r2SCAN with HSE06 band edges run on Dy2O3 [Ia-3], La on Dy's site, on the 8a site with 6 O neighbours at a mean 2.28 Å, in the growth that favours it most, with chemical potentials relative to the elements of -7.53 eV for La and -7.83 eV for Dy (remark: the guest's 4f shell is frozen; not checked against measurements) finished: defect formation energy of the 0 charge state for EF at the valence band edge = 0.21 eV, defect formation enthalpy with the Fermi energy at midgap = 0.21 eV
r2SCAN with HSE06 band edges run on ordered Hf0.5Zr0.5O2 [P21, no. 4], Cd_Zr defect, chemically ordered alloy, growth conditions giving the lowest formation energy, Δμ(Cd) = -1.42 eV, Δμ(Zr) = -9.04 eV with respect to elemental Cd and Zr (remark: not checked against measurements) finished: defect formation energy of the 0 charge state for EF at the valence band edge = 3.47 eV, defect formation energy of the -1 charge state for EF at the valence band edge = 4.50 eV, defect formation energy of the -2 charge state for EF at the valence band edge = 5.61 eV, defect formation enthalpy with the Fermi energy at midgap = -0.10 eV
r2SCAN with HSE06 band edges run on ZrSiO4 [I41/amd], Sc on Si's site, in the growth that favours it most, with chemical potentials relative to the elements of -8.01 eV for Sc and -7.11 eV for Si (remark: not converged with the cell's size; not checked against measurements) finished: defect formation energy of the +2 charge state for EF at the valence band edge = 1.72 eV, defect formation energy of the -1 charge state for EF at the valence band edge = 5.32 eV, defect formation enthalpy with the Fermi energy at midgap = 2.09 eV
HSE run on cubic SrTiO3 [Pm-3m], Al on Ti's site, with the pure elements as reservoirs (remark: a hybrid suits this metal reservoir poorly; not checked against measurements) finished: defect formation energy of the +1 charge state for EF at the valence band edge = 2.51 eV